Computed values

When MgCrIn5 (space group P4/mmm) is calculated with DFT (r2SCAN), the ΔH_f is 0.02 eV per atom. We ran DFT (r2SCAN) on Cu4SBr3 (space group Pmn21) and found that its ΔH_f is -0.34 eV per atom. We ran DFT (r2SCAN) on Na4Ag2SbP (space group Amm2) and found that its ΔH_f is -0.43 eV per atom. When CaMg2In2 (space group I4/mmm) is calculated with DFT (r2SCAN), the ΔH_f is -0.33 eV per atom. When KSr(NH2)3 (space group P21/c) is calculated with DFT (r2SCAN), the ΔH_f is -0.56 eV per atom. When BaRh6Bi4 (space group P-6m2) is calculated with DFT (r2SCAN), the ΔH_f is -0.21 eV per atom. When YSc3(BO3)4 (space group P-1) is calculated with DFT (r2SCAN), the ΔH_f is -3.29 eV per atom. When RbBe2ScCl8 (space group R-3) is calculated with r²SCAN+rVV10, the ΔH_f is -2.07 eV per atom. When TlUF5 (space group P21/c) is calculated with r²SCAN+U, the ΔH_f is -3.47 eV per atom. We ran DFT (r2SCAN) on Mg6Pt5Au (space group Cmmm) and found that its ΔH_f is -0.85 eV per atom. When Ta2Pt9Zn (space group P4/mmm) is calculated with DFT (r2SCAN), the ΔH_f is -0.67 eV per atom. We ran r²SCAN+U on EuMo(PO4)2 (space group P-1) and found that its ΔH_f is -2.70 eV per atom. When Zr6AuSn2 (space group P-62m) is calculated with DFT (r2SCAN), the ΔH_f is -0.51 eV per atom. When Ni5P2 (space group Ibam) is calculated with DFT (r2SCAN), the ΔH_f is -0.45 eV per atom. Measurements on Ni5P2 (phase not stated) find a formation enthalpy of -435 kJ/mol, or -0.644 eV/atom (298 K). When CsGd(SeO4)2 (space group P-3) is calculated with DFT (r2SCAN), the ΔH_f is -1.67 eV per atom. When La3PdGe3 (space group C2/m) is calculated with DFT (r2SCAN), the ΔH_f is -0.98 eV per atom. When Cs2TlCd2Br7 (space group I4/mmm) is calculated with r²SCAN+rVV10, the ΔH_f is -1.36 eV per atom. We ran DFT (r2SCAN) on YPt4Au8 (space group I4/mmm) and found that its ΔH_f is -0.25 eV per atom. We ran DFT (r2SCAN) on Pd5Au2Te (space group I4/mmm) and found that its ΔH_f is -0.16 eV per atom. When ZrV14W (space group Cmmm) is calculated with DFT (r2SCAN), the ΔH_f is 0.04 eV per atom. We ran DFT (r2SCAN) on Na17Ba14CaN6 (space group P-1) and found that its ΔH_f is -0.33 eV per atom. We ran r²SCAN+rVV10 on Fr2PdP2 (space group Cmcm) and found that its ΔH_f is -0.61 eV per atom. We ran DFT (r2SCAN) on Sc6In2CN (space group Fm-3m) and found that its ΔH_f is -1.05 eV per atom. When BaAuNpO6 (space group C2) is calculated with DFT (r2SCAN), the ΔH_f is -2.08 eV per atom.